Q: What does B2GP-PLYP-D3(BJ)//ωB97X-D3(BJ) give for gaseous Mo(cod)(CO)3 (name: tricarbonyl(1,5-cyclooctadiene)molybdenum) (remark: not checked against measurements)?
A: The vertical ionisation energy (VIE) is 7.30 eV, the adiabatic ionization energy is 7.10 eV, the vertical electron affinity EA_v is 1.21 eV, the adiabatic electron affinity Eea is 1.45 eV and the first VDE of the corresponding monoanion is 1.77 eV.

Q: What does transition-state theory on rev-vdW-DF2//r2SCAN+rVV10 give for the reaction O-H* + Ru(C6H6)(chd) → O-Ru(C6H6)(chd·H)* (Ru(C6H6)(chd) = (benzene)(1,3-cyclohexadiene)ruthenium) on a-HfO2 with an OH site density of 6.7 sites/nm² (in-plane cell area 1.19 nm², pressure of the gas 10 Pa) (remark: this method missed its lab check on sticking probabilities; a lower path may exist; one patch of a glass that a learned potential made)?
A: The kB T² d ln k/dT for the reaction from the adsorbed state at 250 °C is 1.17 eV, the log10(k/s⁻¹) from the adsorbed state at 250 °C is 0.2, the log kb (base 10, backward reaction, s⁻¹) at 250 °C is 6.9 and the log10 of the one-way (forward) rate per site in s⁻¹ at 250 °C, with no reverse reaction is -4.7.